PW91 gives substitutional Ga on the Cd site (site 3 of 6) in Cd₂SSe (No. 156) (1 in every 18 substituted) (remark: doubtful: the moment doesn't fit the electron count, so bands are partly filled on this k-mesh) a net spin moment of the cell of 0.555 μB and a largest spin moment on one atom of 0.088 μB.
PBE+D3(BJ) gives substitutional C on the N site (site 5 of 6) in InAlN₂ (No. 156) (5.56% C substitution) (remark: doubtful) a net spin moment of the cell of 0.008 μB and a largest spin moment on one atom of 0.002 μB.
r2SCAN predicts that a neutral Al vacancy (site 4 of 4) in GaAl2N3 (Cm) (36-atom cell) (remark: doubtful: two programs disagree under PBEsol) has a net spin moment of the cell of 3.001 μB.
PBEsol gives a neutral vacant Cl site in PbCl₂ (No. 225) (supercell of 24 atoms) (remark: doubtful) a net spin moment of the cell of 0.481 μB and a largest spin moment on one atom of 0.021 μB.
PBEsol predicts that substitutional vanadium on the Ti site in SrTiO₃ (No. 6) (1 in every 6 substituted) has a net spin moment of the cell of 0.915 μB and a largest spin moment on one atom of 0.482 μB.
HSEsol predicts that a neutral vacant Sb site in AlSb (No. 216) (supercell of 32 atoms) (remark: doubtful) has a net spin moment of the cell of 0.500 μB and a largest spin moment on one atom of 0.024 μB.
PBEsol predicts that a neutral Na-on-Ni antisite in Na₂NiO₂ (No. 71) (supercell of 35 atoms) has a net spin moment of the cell of 1 μB and a largest spin moment on one atom of 0.159 μB.
HSE03 predicts that a neutral Se-on-Mo antisite in WMoSe₄ (No. 187) (supercell of 24 atoms) (remark: doubtful) has a net spin moment of the cell of 0.500 μB and a largest spin moment on one atom of 0.508 μB.